{"compound": "interstitial H in amorphous In-Nb oxide (In:Nb = 5:1)", "system": "mean over sites", "method": "HSE06 + transition-state theory with r2SCAN prefactors", "remark": "a learned potential made the glass; not checked against measurements", "log10(rate/s⁻¹) at T = 100 °C, Grotthuss-type proton hop from O to O with the lowest barrier, charge +1": 5.2, "log10(rate/s⁻¹) at T = 250 °C, Grotthuss-type proton hop from O to O with the lowest barrier, charge +1": 7.4, "log10(rate/s⁻¹) at T = 400 °C, Grotthuss-type proton hop from O to O with the lowest barrier, charge +1": 8.6}
{"compound": "single H trapped at an O vacancy in amorphous Sn–Zn–O with an Sn:Zn cation ratio of 1:1", "system": "site-averaged value", "method": "HSE06 (relaxed in HSE06) + transition-state theory with r2SCAN prefactors", "remark": "a learned potential made the glass; not checked against measurements; only 4 of 12 sites gave a value", "common logarithm of the jump frequency in s⁻¹ for the lowest-barrier H migration step among metal cations, charge state +1, at 100 °C": -2.1, "common logarithm of the jump frequency in s⁻¹ for the lowest-barrier H migration step among metal cations, charge state +1, at 250 °C": 2.2, "common logarithm of the jump frequency in s⁻¹ for the lowest-barrier H migration step among metal cations, charge state +1, at 400 °C": 4.6}
{"compound": "amorphous indium gallium tin oxide (In:Ga:Sn = 4:1:1 in atomic ratio) with interstitial hydrogen", "system": "site-averaged value", "method": "HSE06 + transition-state theory with r2SCAN prefactors", "remark": "a learned potential made the glass; not checked against measurements; in r2SCAN it would probably ionise first at most sites", "common logarithm of the jump frequency in s⁻¹ for the lowest-barrier H migration step among metal cations, charge state -1, at 100 °C": 2.2, "common logarithm of the jump frequency in s⁻¹ for the lowest-barrier H migration step among metal cations, charge state -1, at 250 °C": 5.3, "common logarithm of the jump frequency in s⁻¹ for the lowest-barrier H migration step among metal cations, charge state -1, at 400 °C": 7.1}
{"compound": "amorphous indium gallium zinc oxide (In:Ga:Zn = 1:1:4 in atomic ratio) with interstitial chlorine", "system": "site-averaged value", "method": "HSE06 (relaxed in HSE06) + transition-state theory with r2SCAN prefactors", "remark": "a learned potential made the glass; not checked against measurements; a lower hop is often missed; one hop doesn't show how mobile it is", "log₁₀(k/s⁻¹) for the lowest-barrier Cl hop to another site, q = -1, 100 °C": -8.7, "log₁₀(k/s⁻¹) for the lowest-barrier Cl hop to another site, q = -1, 250 °C": -2.8, "log₁₀(k/s⁻¹) for the lowest-barrier Cl hop to another site, q = -1, 400 °C": 0.6}
{"compound": "single H trapped at an O vacancy in amorphous In–Sn–O with an In:Sn cation ratio of 5:1", "system": "site-averaged value", "method": "r2SCAN + transition-state theory", "remark": "a learned potential made the glass; not checked against measurements; in r2SCAN it would probably ionise first at most sites", "common logarithm of the jump frequency in s⁻¹ for the lowest-barrier H migration step among metal cations, charge state +1, at 100 °C": -10.0, "common logarithm of the jump frequency in s⁻¹ for the lowest-barrier H migration step among metal cations, charge state +1, at 250 °C": -3.3, "common logarithm of the jump frequency in s⁻¹ for the lowest-barrier H migration step among metal cations, charge state +1, at 400 °C": 0.3}
{"compound": "an O vacancy holding two H in amorphous Ga2O3", "system": "mean over sites", "method": "DD-PBE0 + transition-state theory with r2SCAN prefactors", "remark": "a learned potential made the glass; not checked against measurements", "common logarithm of the lowest-barrier rate per second for one of two metal-bound H moving to form a hydroxyl, the other H staying on metal, q = 0, 100 °C": -4.2, "common logarithm of the lowest-barrier rate per second for one of two metal-bound H moving to form a hydroxyl, the other H staying on metal, q = 0, 250 °C": 0.8, "common logarithm of the lowest-barrier rate per second for one of two metal-bound H moving to form a hydroxyl, the other H staying on metal, q = 0, 400 °C": 3.6}
{"compound": "interstitial H in amorphous In-Sc oxide (In:Sc = 5:1)", "system": "mean over sites", "method": "HSE06 + transition-state theory with r2SCAN prefactors", "remark": "a learned potential made the glass; not checked against measurements; only 4 of 12 sites gave a value; in r2SCAN it would probably ionise first at most sites", "log10 hopping rate [s⁻¹], metal-bound H to OH, lowest-E_a hop, charge state -1, 100 °C": 0.2, "log10 hopping rate [s⁻¹], metal-bound H to OH, lowest-E_a hop, charge state -1, 250 °C": 3.9, "log10 hopping rate [s⁻¹], metal-bound H to OH, lowest-E_a hop, charge state -1, 400 °C": 6.0}
{"compound": "N2 as a molecular interstitial in an amorphous InGaZnO4 model obtained by cooling at 270 K ps⁻¹", "system": "averaged over void-adjacent sites", "method": "r2SCAN + transition-state theory", "remark": "a learned potential made the glass; not checked against measurements; a lower hop is often missed; one hop doesn't show how mobile it is", "log10 k for the minimum-barrier hop of N2 to a new site (k in s⁻¹), q = 0, at 100 °C": -13.2, "log10 k for the minimum-barrier hop of N2 to a new site (k in s⁻¹), q = 0, at 250 °C": -5.9, "log10 k for the minimum-barrier hop of N2 to a new site (k in s⁻¹), q = 0, at 400 °C": -1.9}
{"compound": "an interstitial N2 molecule in amorphous In-Ga-Zn oxide (In:Ga:Zn = 1:2:1)", "system": "mean over sites beside voids", "method": "r2SCAN + transition-state theory", "remark": "a learned potential made the glass; not checked against measurements; a lower hop is often missed; one hop doesn't show how mobile it is", "log10 k for the minimum-barrier hop of N2 to a new site (k in s⁻¹), q = 0, at 100 °C": -15.3, "log10 k for the minimum-barrier hop of N2 to a new site (k in s⁻¹), q = 0, at 250 °C": -7.4, "log10 k for the minimum-barrier hop of N2 to a new site (k in s⁻¹), q = 0, at 400 °C": -3.0}
{"compound": "substitutional chlorine impurity (Cl_O) in an amorphous oxide of In and Ga in the atomic ratio 2:1", "system": "site-averaged value", "method": "HISS + transition-state theory with r2SCAN prefactors", "remark": "a learned potential made the glass; not checked against measurements; a lower hop is often missed; one hop doesn't show how mobile it is", "log₁₀(k/s⁻¹) for the lowest-barrier Cl hop to another site, q = +1, 100 °C": -10.7, "log₁₀(k/s⁻¹) for the lowest-barrier Cl hop to another site, q = +1, 250 °C": -4.0, "log₁₀(k/s⁻¹) for the lowest-barrier Cl hop to another site, q = +1, 400 °C": -0.2}
{"compound": "interstitial H in amorphous In-Ga-Zn oxide (In:Ga:Zn = 2:2:1)", "system": "mean over sites", "method": "HISS + transition-state theory with r2SCAN prefactors", "remark": "a learned potential made the glass; not checked against measurements; leaves out hops that are too fast for the theory, which lowers the mean", "log10(rate/s⁻¹) at T = 250 °C, Grotthuss-type proton hop from O to O with the lowest barrier, charge +1": 6.7, "log10(rate/s⁻¹) at T = 400 °C, Grotthuss-type proton hop from O to O with the lowest barrier, charge +1": 8.1}
{"compound": "missing oxygen atom in amorphous Ga-Sn-Zn oxide with Ga, Sn and Zn in the atomic ratio 1:2:4", "system": "site-averaged value", "method": "HSE06 (relaxed in HSE06) + transition-state theory with r2SCAN prefactors", "remark": "a learned potential made the glass; not checked against measurements", "log10 of the vacancy hop rate (s⁻¹), lowest-barrier hop, charge state +2, 100 °C": 4.5, "log10 of the vacancy hop rate (s⁻¹), lowest-barrier hop, charge state +2, 250 °C": 7.0, "log10 of the vacancy hop rate (s⁻¹), lowest-barrier hop, charge state +2, 400 °C": 8.4}
{"compound": "Cl on O's site in amorphous In-Zn oxide (In:Zn = 1:1)", "system": "mean over sites", "method": "r2SCAN + transition-state theory", "remark": "a learned potential made the glass; not checked against measurements; a lower hop is often missed; one hop doesn't show how mobile it is", "log₁₀(k/s⁻¹) for the lowest-barrier Cl hop to another site, q = +1, 100 °C": -14.8, "log₁₀(k/s⁻¹) for the lowest-barrier Cl hop to another site, q = +1, 250 °C": -6.8, "log₁₀(k/s⁻¹) for the lowest-barrier Cl hop to another site, q = +1, 400 °C": -2.3}
{"compound": "missing oxygen atom in amorphous In-Hf-Zn oxide with In, Hf and Zn in the atomic ratio 3:1:2", "system": "site-averaged value", "method": "HISS + transition-state theory with r2SCAN prefactors", "remark": "a learned potential made the glass; not checked against measurements; in r2SCAN it would probably ionise first at most sites; a larger cell would probably lower r2SCAN's barrier at most sites", "log10 of the vacancy hop rate (s⁻¹), lowest-barrier hop, charge state 0, 100 °C": -6.7, "log10 of the vacancy hop rate (s⁻¹), lowest-barrier hop, charge state 0, 250 °C": -0.9, "log10 of the vacancy hop rate (s⁻¹), lowest-barrier hop, charge state 0, 400 °C": 2.4}
{"compound": "hydrogen interstitial (H_i) in amorphous In-Y oxide with In:Y = 5:1", "system": "site-averaged value", "method": "HISS + transition-state theory with r2SCAN prefactors", "remark": "a learned potential made the glass; not checked against measurements; only 4 of 12 sites gave a value; a larger cell would probably lower r2SCAN's barrier at some sites", "log10 hopping rate [s⁻¹], metal-bound H to OH, lowest-E_a hop, charge state -1, 100 °C": -2.1, "log10 hopping rate [s⁻¹], metal-bound H to OH, lowest-E_a hop, charge state -1, 250 °C": 2.3, "log10 hopping rate [s⁻¹], metal-bound H to OH, lowest-E_a hop, charge state -1, 400 °C": 4.8}
{"compound": "an interstitial N2 molecule in amorphous In-Ga-Zn oxide (In:Ga:Zn = 2:1:3)", "system": "mean over sites beside voids", "method": "r2SCAN + transition-state theory", "remark": "a learned potential made the glass; not checked against measurements; a lower hop is often missed; one hop doesn't show how mobile it is", "log10 k for the minimum-barrier hop of N2 to a new site (k in s⁻¹), q = 0, at 100 °C": -10.5, "log10 k for the minimum-barrier hop of N2 to a new site (k in s⁻¹), q = 0, at 250 °C": -3.9, "log10 k for the minimum-barrier hop of N2 to a new site (k in s⁻¹), q = 0, at 400 °C": -0.2}
{"compound": "missing oxygen atom in amorphous In-Ga-Zn oxide with In, Ga and Zn in the atomic ratio 4:1:1", "system": "site-averaged value", "method": "DD-PBE0 + transition-state theory with r2SCAN prefactors", "remark": "a learned potential made the glass; not checked against measurements; only 8 of 28 sites gave a value; in r2SCAN it would probably ionise first at most sites; a larger cell would probably lower r2SCAN's barrier at most sites", "log10 of the vacancy hop rate (s⁻¹), lowest-barrier hop, charge state 0, 100 °C": -5.5, "log10 of the vacancy hop rate (s⁻¹), lowest-barrier hop, charge state 0, 250 °C": 0.0, "log10 of the vacancy hop rate (s⁻¹), lowest-barrier hop, charge state 0, 400 °C": 3.0}
{"compound": "interstitial H in amorphous In-Ga-Zn oxide (In:Ga:Zn = 1:3:2)", "system": "mean over sites", "method": "HSE06 (relaxed in HSE06) + transition-state theory with r2SCAN prefactors", "remark": "a learned potential made the glass; not checked against measurements; in r2SCAN it would probably ionise first at some sites; leaves out hops that are too fast for the theory, which lowers the mean", "common logarithm of the jump frequency in s⁻¹ for the lowest-barrier H migration step among metal cations, charge state -1, at 400 °C": 6.7}
{"compound": "chlorine incorporated in place of oxygen in an amorphous oxide of In, Ga and Zn in the atomic ratio 2:1:2", "system": "site-averaged value", "method": "HISS + transition-state theory with r2SCAN prefactors", "remark": "a learned potential made the glass; not checked against measurements; a lower hop is often missed; one hop doesn't show how mobile it is", "log₁₀(k/s⁻¹) for the lowest-barrier Cl hop to another site, q = +1, 100 °C": -6.1, "log₁₀(k/s⁻¹) for the lowest-barrier Cl hop to another site, q = +1, 250 °C": -0.8, "log₁₀(k/s⁻¹) for the lowest-barrier Cl hop to another site, q = +1, 400 °C": 2.2}
{"compound": "substitutional fluorine impurity (F_O) in an amorphous oxide of Ga and Zn in the atomic ratio 1:1", "system": "site-averaged value", "method": "DD-PBE0 + transition-state theory with r2SCAN prefactors", "remark": "a learned potential made the glass; not checked against measurements; a lower hop is often missed; one hop doesn't show how mobile it is", "log₁₀(k/s⁻¹) for the lowest-barrier F hop to another site, q = +1, 100 °C": -8.4, "log₁₀(k/s⁻¹) for the lowest-barrier F hop to another site, q = +1, 250 °C": -2.3, "log₁₀(k/s⁻¹) for the lowest-barrier F hop to another site, q = +1, 400 °C": 1.2}
{"compound": "interstitial Cl in amorphous In-Ga oxide (In:Ga = 1:1)", "system": "mean over sites", "method": "HISS + transition-state theory with r2SCAN prefactors", "remark": "a learned potential made the glass; not checked against measurements; a lower hop is often missed; one hop doesn't show how mobile it is", "log₁₀(k/s⁻¹) for the lowest-barrier Cl hop to another site, q = -1, 100 °C": -7.6, "log₁₀(k/s⁻¹) for the lowest-barrier Cl hop to another site, q = -1, 250 °C": -1.7, "log₁₀(k/s⁻¹) for the lowest-barrier Cl hop to another site, q = -1, 400 °C": 1.6}
{"compound": "interstitial F in amorphous Ga-Zn oxide (Ga:Zn = 1:2)", "system": "mean over sites", "method": "DD-PBE0 + transition-state theory with r2SCAN prefactors", "remark": "a learned potential made the glass; not checked against measurements; a lower hop is often missed; one hop doesn't show how mobile it is", "log₁₀(k/s⁻¹) for the lowest-barrier F hop to another site, q = -1, 100 °C": 1.2, "log₁₀(k/s⁻¹) for the lowest-barrier F hop to another site, q = -1, 250 °C": 4.6, "log₁₀(k/s⁻¹) for the lowest-barrier F hop to another site, q = -1, 400 °C": 6.5}
{"compound": "hydrogen interstitial (H_i) in amorphous In-Ge oxide with In:Ge = 5:1", "system": "site-averaged value", "method": "HSE06 + transition-state theory with r2SCAN prefactors", "remark": "a learned potential made the glass; not checked against measurements; only 5 of 18 sites gave a value; in r2SCAN it would probably ionise first at some sites", "log10 hopping rate [s⁻¹], metal-bound H to OH, lowest-E_a hop, charge state -1, 100 °C": 4.9, "log10 hopping rate [s⁻¹], metal-bound H to OH, lowest-E_a hop, charge state -1, 250 °C": 7.1, "log10 hopping rate [s⁻¹], metal-bound H to OH, lowest-E_a hop, charge state -1, 400 °C": 8.3}
{"compound": "substitutional fluorine impurity (F_O) in an amorphous oxide of In and Zn in the atomic ratio 1:3", "system": "site-averaged value", "method": "DD-PBE0 + transition-state theory with r2SCAN prefactors", "remark": "a learned potential made the glass; not checked against measurements; a lower hop is often missed; one hop doesn't show how mobile it is", "log₁₀(k/s⁻¹) for the lowest-barrier F hop to another site, q = +1, 100 °C": -9.2, "log₁₀(k/s⁻¹) for the lowest-barrier F hop to another site, q = +1, 250 °C": -2.9, "log₁₀(k/s⁻¹) for the lowest-barrier F hop to another site, q = +1, 400 °C": 0.6}